Computed values

| Compound | Space group | System | Theory | Remark | Result |
|---|---|---|---|---|---|
| WAl12 | No. 204 | La dopant on a W site, site fraction 1/4 | HSE06 | - | substitution energy 3.9 eV |
| MgZn3O4 | P21/m | neutral Zn vacancy (site 1 of 3), 32-atom cell | r2SCAN+D4 | - | net spin moment of the cell 2 μB; largest spin moment on one atom 0.208 μB |
| La8P3NS3 | R-3m | Cl substituting for S, 1 in 6 | r2SCAN+SOC | doubtful: it includes the strain energy of another functional's geometry | substitution energy 0.7 eV |
| Ba2Co5Ge4 | No. 12 | - | PBEsol | - | lattice constant a 12.19 Å; lattice constant b 3.979 Å; lattice constant c 9.352 Å; density 7.105 g/cm³; mean distance to the nearest neighbour 2.452 Å; β of the conventional cell 117.6 ° |
| CrRh3 | No. 187 | - | HSE06 | - | density of states within about 0.2 eV of the Fermi level 0.677 states/eV per atom; mean Fermi velocity 5.660 10⁵ m/s |
| La2Sc4Ge3O2 | No. 139 | (101) slab, 12.6 Å thick layer | optPBE-vdW | - | density of states within about 0.2 eV of the Fermi level 0.712 states/eV per atom |
| Hf2SSe3 | P3m1 | neutral S vacancy, 24-atom cell | revTPSS | doubtful: the moment doesn't fit the electron count, so bands are partly filled on this k-mesh | net spin moment of the cell 1.739 μB; largest spin moment on one atom 0.238 μB |
| Ti4C2AsSe | P-6m2 | neutral C vacancy, 32-atom cell | r2SCAN | - | density of states within about 0.4 eV of the Fermi level 0.470 states/eV per atom |
| CsC2N5 | No. 15 | (001) slab, 9.0 Å thick layer | HSE12 | - | computed smallest direct gap 6.164 eV |
| Ga3AsSb2 | Pmm2 | neutral As interstitial, 24-atom cell, from the pure elements | r2SCAN | doubtful | defect formation energy 2.4 eV |
| Li2O | No. 136 | (100) slab, 10.7 Å thick layer | LDA | - | ionization energy 3.5 eV |
| ordered K0.5Na0.5TlO | No. 8 | - | SevenNet-l3i5 (machine-learned potential) | without LO-TO splitting | top optical phonon 322 cm-1 |